| Compound | Symmetry | System | Theory | Remark | Formation energy [eV] |
|---|---|---|---|---|---|
| 2H-MoS2 | P6_3/mmc, No. 194 | neutral vacant S site (Va_S), 24-atom supercell, S-rich conditions | SevenNet-0+D3(BJ) (machine-learned potential) | - | 3.15 |
| In2Hg5Te8 | I-4m2, No. 119 | neutral vacant Hg site (Va_Hg) (site 2 of 2), 30-atom cell, μi = μi(pure element) | PET-OMat-S (machine-learned potential) | - | 0.86 |
| RbZn4As3 | P4/mmm | neutral Zn-on-As antisite (4-fold site), 32-atom cell, from the pure elements | SevenNet-l3i5 (machine-learned potential) | - | 1.32 |
| AlGaIn2O6 | P-6m2, No. 187 | neutral Al-on-In antisite (Al_In), 30-atom cell, μi = μi(pure element) | MACE-MPA-0 (machine-learned potential) | - | -2.83 |
| La4InSnGe4 | P4/m | neutral Ge vacancy, 30-atom cell, from the pure elements | DFT-PBE | - | 1.40 |
| In3PAs2 | P3m1, No. 156 | neutral vacant P site (Va_P), 24-atom cell, μi = μi(pure element) | DFT-PBE | doubtful | 2.17 |
| GaAl3O6 | R3 | neutral Al vacancy (site 3 of 3), 70-atom cell, from the pure elements | DFT-PBEsol | doubtful: it includes the strain energy of another functional's geometry | 12.31 |
| Zr2TiHfO8 | I-42m, No. 121 | neutral Ti-on-Zr antisite (Ti_Zr), 24-atom cell, μi = μi(pure element) | DFT-r2SCAN | - | 1.51 |
| WMoS2Te2 | Pmn21 | neutral Te-on-W antisite, 24-atom cell, from the pure elements | PET-OMat-S+D3(BJ) (machine-learned potential) | - | 3.36 |
| GaTi2C MAX phase | P6_3/mmc, No. 194 | neutral vacant C site (Va_C), 32-atom cell, μi = μi(pure element) | PET-OMAD-S (machine-learned potential) | - | 3.13 |
| 2H-NbLiS2 | - | neutral vacant S site (Va_S), 32-atom cell, μi = μi(pure element) | DFT-PBEsol | - | 3.89 |
| GaIn2As2Sb | P3m1, No. 156 | neutral vacant In site (Va_In) (next to 3 As and 1 Sb), 24-atom cell, μi = μi(pure element) | PET-OMat-S (machine-learned potential) | - | 2.31 |